Compound; Space group; Case; Theory; Remark; Result
Au; Fm-3m; +2.4% uniaxial strain along [110]; r²SCAN+D3(BJ); doubtful: the k-mesh, or the interpolation on it, may be too coarse; "E_strain -1.702 meV/atom; σ (uniaxial, tension positive) -0.360 GPa"
SnAg₂SrS₃Se; P1; ε = +1.5% along [010], all other strain components zero; DFT (r2SCAN); doubtful: a control may not isolate what it is meant to, or may not be quite as described; "E_strain 0.829 meV/atom; σ (uniaxial, tension positive) 0.783 GPa"
Ti₂CaO₄; Cmcm; +1% biaxial strain in (001), no Poisson relaxation; PET-MAD-S 1.6 (machine-learned potential); -; "E_strain 2.607 meV/atom; ⟨σ_∥⟩ (tension positive) 3.845 GPa"
33R-SiC; -; under biaxial strain of -1.2% in the (101̄0) plane; PET-OMAD-S (machine-learned potential); -; "E_strain 4.970 meV/atom; ⟨σ_∥⟩ (tension positive) -6.535 GPa"
B2 CsBr; -; -2.4% biaxial strain in (110), no Poisson relaxation; DFT (r2SCAN); -; "E_strain 6.542 meV/atom; ⟨σ_∥⟩ (tension positive) -1.071 GPa"
Al₆Ga₂N₆AsP; Cm; ε = +3% along [100], all other strain components zero; DFT-PBEsol; -; "E_strain 9.924 meV/atom; σ (uniaxial, tension positive) 8.067 GPa"
BeZnSeTe; Pmm2; -1% biaxial strain in the (010) plane; DFT (r2SCAN); -; "E_strain 1.844 meV/atom; ⟨σ_∥⟩ (tension positive) -1.320 GPa"
SnMg₂SiN₄; I4̄; +2% [001] uniaxial strain; DFT-PBEsol; -; "E_strain 1.276 meV/atom; σ (uniaxial, tension positive) 1.791 GPa"
In₄AsPSb₂; I4̄; under +0.75% shear between [001] and [110]; DFT-PBEsol; -; "E_strain 0.164 meV/atom; shear stress 0.235 GPa"
FeLa₂LiO₆; R3̄; under biaxial strain of -3% in the (112̄0) plane; MACE-MPA-0 (machine-learned potential); not the ground state; "E_strain 14.26 meV/atom; ⟨σ_∥⟩ (tension positive) -6.785 GPa"
PdCo₄Fe₃; Pm; under biaxial strain of +0.75% in the (001) plane; EAM (force field); -; "E_strain 0.532 meV/atom; ⟨σ_∥⟩ (tension positive) 0.981 GPa"
delafossite CuScO₂; R3̄m; under biaxial strain of +3% in the (0001) plane; CHGNet 0.3.0 (machine-learned potential); -; "E_strain 12.56 meV/atom; ⟨σ_∥⟩ (tension positive) 4.800 GPa"
Sr₂TeSeV₄O₁₆; C2/m; ε = +1.5% along [100], all other strain components zero; DFT-PBEsol; -; "E_strain 0.537 meV/atom; σ (uniaxial, tension positive) 1.083 GPa"
pyrochlore Ru₂Y₂O₇; -; ε = -1.5% along [001], all other strain components zero; DFT-PBEsol; doubtful; "E_strain 2.875 meV/atom; σ (uniaxial, tension positive) -5.059 GPa"
Hg₄CdSe₃STe; C222₁; under biaxial strain of +1% in the (010) plane; DFT (r2SCAN); -; "E_strain 0.708 meV/atom; ⟨σ_∥⟩ (tension positive) 0.381 GPa"
In4AlAs5; Cm; +1.5% biaxial strain in the (100) plane; MACE-MPA-0 (machine-learned potential); -; "E_strain 3.635 meV/atom; ⟨σ_∥⟩ (tension positive) 1.359 GPa"
InGa3Al2As2Sb4; P1; -1% uniaxial strain along [010]; DFT (r2SCAN); -; "E_strain 0.816 meV/atom; σ (uniaxial, tension positive) -0.910 GPa"
C9H5N; P-1; +1.5% biaxial strain in the (001) plane; r²SCAN+rVV10; -; "E_strain 0.240 meV/atom; ⟨σ_∥⟩ (tension positive) 0.204 GPa"
SnCo₇; Fm3̄m; +0.8% [110] uniaxial strain; DFT-PBEsol; -; "E_strain 0.501 meV/atom; σ (uniaxial, tension positive) 1.740 GPa"
Cd₃Mg₂Se₃Te₂; R3m; under biaxial strain of -4.5% in the (101̄0) plane; DFT-PBEsol; -; "E_strain 24.73 meV/atom; ⟨σ_∥⟩ (tension positive) -2.844 GPa"
TiZr₃O₈; P4̄3m; under biaxial strain of -1.2% in the (001) plane; rigid-ion Morse (force field); -; "E_strain 5.959 meV/atom; ⟨σ_∥⟩ (tension positive) -7.354 GPa"
BiAuTe; C2/c; under biaxial strain of +0.8% in the (001) plane; DFT (r2SCAN); -; "E_strain 0.831 meV/atom; ⟨σ_∥⟩ (tension positive) 0.550 GPa"
In₂AlSb₃; Imm2; ε = +2% along [100], all other strain components zero; CHGNet 0.3.0 (machine-learned potential); doubtful: it relaxed to a cell whose proportions differ from the given one's by over 8%; "E_strain 1.818 meV/atom; σ (uniaxial, tension positive) 0.975 GPa"
BaTiAs2O8; P-3; +3% biaxial strain in the (0001) plane; MACE-MPA-0 (machine-learned potential); -; "E_strain 4.608 meV/atom; ⟨σ_∥⟩ (tension positive) 1.570 GPa"